DFT results

formula & symmetry & system & functional & result \\
\hline
BaNiSe2 & R-3m & +2% biaxial strain in the (0001) plane & DFT (PBEsol) & magnetic moment 0.00 μB/atom \\
Cd$_2$Zn$_3$S$_5$ & R3m, rhombohedral & -1% biaxial strain in the (11-20) plane & DFT (PBEsol) & directionally averaged hole effective mass (harmonic mean) 0.410 mₑ; E(ε) − E(0) 1.694 meV per atom; average in-plane normal stress (+ tensile, − compressive) -1.128 GPa \\